Simulation summary

formula & symmetry & case & functional & principal ¹⁴N hyperfine value (smallest in size) [MHz] & principal ¹⁴N hyperfine value (middle in size) [MHz] & principal ¹⁴N hyperfine value (largest in size) [MHz] & core-polarization part of the isotropic ¹⁴N hyperfine coupling [MHz] \\
\hline
wurtzite AlN & P6$_{3}$mc & Sc–vacancy complex (Sc$_{\mathrm{Al}}$–v$_{\mathrm{N}}$), charge +2, spin 1/2, about Cs symmetry, nucleus: N with 4 Al at 1.84 to 1.92 Å, 3.65 Å from the atom with the most spin, mean of 2 alike & DFT-HSE06 & 4.88 & 4.96 & 11.2 & -1.89 \\